ordered GaSe0.5S0.5 (space group R3m), 2D sheet, 4 layers by r2SCAN+D3(BJ) (remark: doubtful) -> IP 6.0 eV
InGa5As6 (space group Pmm2), neutral Ga vacancy (site 1 of 3), 24-atom cell, from the pure elements by MACE-MPA-0 (machine-learned potential) -> formation energy E_f 2.4 eV
GeBi2Te4 (space group R3m), neutral Ge-on-Bi antisite (site 2 of 2), 28-atom cell by rVV10 -> calculated max. energy gap near E_F 0.382 eV, calculated occupied-unoccupied gap 0.000 eV; vs experiment: undoped GeBi2Te4 (R-3m): band gap = 0.2 eV (0 K)
InGa2N3 (space group P3m1), point defect Mn_{Ga} (site 1 of 4), 1 in 12 by DFT (LDA) (remark: doubtful: the moment doesn't fit the electron count, so bands are partly filled on this k-mesh) -> total magnetic moment per cell 3.875 μ_B, maximum site-projected spin moment 3.275 μ_B